First-principles data

Calculations on TlPbCuSiO4 (space group P-1) with r2SCAN+U yield a density ρ of 7.16 g cm⁻³ and a decomposition energy (negative if stable) of 31 meV/atom.
Calculations on Ta6Nb4O7 (space group I4/mmm) with r2SCAN yield a density ρ of 11.55 g cm⁻³, a decomposition energy (negative if stable) of 28 meV/atom, an atomization energy per atom of 7.28 eV/atom and a D(E<sub>F</sub>) of 0.35 per eV per atom.